First-principles data

formula & space group & case & functional & defect formation energy [eV] \\
\hline
2H-S$_{2}$Ta & P6$_{3}$/mmc & neutral nitrogen interstitial, S-rich case, periodic cell with 24 atoms & PBE+D3(BJ) & 1.40 \\